Simulation summary

AgAuAl2S4 (I-4) | HSE06 (remark: doubtful: the cell and its end members may not have kept one structure) | formation energy referenced to the I-42d phases of AgAlS2 and AuAlS2 -0.395 meV atom⁻¹